r²SCAN on r²SCAN+rVV10 geometries gives intact adsorbed MoCl5 on clean TiN(100) surface (0.86 nm⁻² coverage) (remark: may be in another magnetic state) a Φ_(surface+adsorbate) of 5.11 eV.
r²SCAN on r²SCAN+rVV10 geometries predicts that intact adsorbed AlMe2Cl on bare Al(111) slab (0.91 nm⁻² coverage) has a Φ_(surface+adsorbate) of 4.27 eV.
r²SCAN on r²SCAN+rVV10 geometries gives the adsorbed product of the step Hf(NMe2)4 → Hf(NMe2)3* + NMe2* on bare Ru(0001) slab (0.99 nm⁻² coverage) (remark: the product may have lower forms) a Φ_(surface+adsorbate) of 3.16 eV.
r²SCAN on r²SCAN+rVV10 geometries predicts that intact adsorbed HCOOH on bare Ir(111) slab (0.98 nm⁻² coverage) has a Φ_(surface+adsorbate) of 4.80 eV.
r²SCAN on r²SCAN+rVV10 geometries predicts that intact adsorbed MoCl5 on bare Cu(111) (coverage 1.14 per nm²) has a Φ_(surface+adsorbate) of 5.93 eV.
r²SCAN on r²SCAN+rVV10 geometries predicts that reacted HfCl4 (split into Cl3Hf (on Mo and O) and Cl (on Mo)) on Mo(110), with half a layer of O in threefold hollows (2×1) (coverage 0.89 per nm²) (remark: other products may be lower) has a Φ_(surface+adsorbate) of 5.13 eV.
r²SCAN on r²SCAN+rVV10 geometries predicts that intact adsorbed HCOOH on bare Co(0001) (coverage 1.19 per nm²) has a Φ_(surface+adsorbate) of 4.70 eV.
r²SCAN on r²SCAN+rVV10 geometries gives reacted AlH3(NMe3) (split into C3H11AlN (on Co and Si) and H (on Co)) on clean Si-Co-Si trilayer-terminated CoSi2(111) (0.91 nm⁻² coverage) (remark: other products may be lower) a Φ_(surface+adsorbate) of 3.41 eV.